First-principles data

orthorhombic Al3NiRu2 (Pmmm), uniaxially strained by +1.5% along [100]
functional: PBEsol
N(E) within ~0.4 eV of E_F: 0.374 states/eV per atom